{"formula": "orthorhombic RbH2SeI", "sg": "Pmma, No. 51", "xc": "HSE", "lattice parameter a [angstrom]": 10.25, "cell parameter along the b axis [angstrom]": 5.197, "lattice constant c [angstrom]": 6.666}
{"formula": "InAlPAs", "sg": "P-4m2", "case": "Cd substituting for Al, 25% Cd", "xc": "r²SCAN", "lattice parameter a [angstrom]": 4.102, "lattice constant c [angstrom]": 11.80, "average distance from the dopant site to its 4 nearest neighbors [angstrom]": 2.598, "lattice volume change on a per-atom basis [%]": 2.603}